First-principles data

1. C49 TiSi2 (space group Cmcm), no spin: DFT-r2SCAN mass per unit volume 4.07 g/cm³, cohesion energy 5.22 eV/atom, electronic density of states at the Fermi level N(E_F) 0.24 per eV per atom [experimental value: TiSi2 (C49, Cmcm): density = 3.9 g/cm³]
2. Sc3NiO6 (space group P21/c): r²SCAN+U magnetic moment 0.00 μB per atom
3. FeF5 (space group I41md): r²SCAN+U ΔE_f -1.73 eV/atom
4. Al4CoFe4Si (space group Pm): DFT-r2SCAN mass per unit volume 5.90 g/cm³, E_hull (compound itself excluded from the hull) 44 meV/atom, cohesion energy 4.52 eV/atom, electronic density of states at the Fermi level N(E_F) 0.19 per eV per atom